Simulation summary

| compound | symmetry | case | functional | remark | result |
|---|---|---|---|---|---|
| GaSiO₃ | #162 | - | PBEsol+D3(BJ) | - | CBM effective mass 0.38 m_e |
| Ba4SSe3 | Pmmm | - | DFT (r2SCAN) | - | volume per atom 36 Å³/atom |
| rock-salt MgSe | Fm-3m | +3.6% uniaxial strain along [001] | DFT (PBEsol) | - | volume per atom 21 Å³/atom |
| AuLa₅S₈ | #82 | - | vdW-DF-cx | doubtful: it includes the strain energy of another functional's geometry | heat of formation -2.1 eV/atom |
| La3Tl3S3TeSe2 | Cm | +1.8% shear strain between [100] and [010] | DFT (r2SCAN) | - | total (electronic + ionic) dielectric constant 21 |
| Al2AsSb | P-4m2 | - | PET-OMAD-S (machine-learned potential) | - | min. optical phonon freq. at Γ (imag. as negative) 78.53 1/cm; Tr(κL)/3 at 300 K 36.47 W m-1 K-1; basal-plane (⊥ c) lattice thermal conductivity at T = 300 K 37.71 W m-1 K-1; κL along the c axis at 300 K 33.99 W m-1 K-1; orientation-averaged phonon thermal conductivity at 300 K for isotopically pure material 37.03 W m-1 K-1 |
| Y6LuScO2 | Fm-3m | - | DFT (PBEsol) | - | isotropic aggregate VP 4.348 km/s; polycrystalline shear wave velocity 2.257 km/s; elastic Debye temperature θD 266.8 K |
| Sn₂Ga₄TeS | #82 | - | hybrid DFT (HSE06) | - | volume per atom 28 Å³/atom |
| MnPt2Ni9 | P-3m1 | - | LDA (VWN) | - | computed energy band gap 0.0 eV |
| AuGaSn | F-43m | - | SevenNet-l3i5 (machine-learned potential) | - | Voigt–Reuss–Hill shear modulus 5.65 GPa; E_Hill 16.48 GPa; second-order elastic constant C11 77.12 GPa; second-order elastic constant C12 58.45 GPa; second-order elastic constant C44 3.99 GPa; Poisson's ratio (Hill) 0.458 |
| SnGaSe₃ | #162 | -0.75% equibiaxial strain in (0001) | HISS | - | computed energy band gap 0.9 eV |
| SnCuAu₂ | #160 | -1.5% equibiaxial strain in (10-10) | hybrid DFT (HSE06) | doubtful | elastic strain energy 0.726 meV/atom |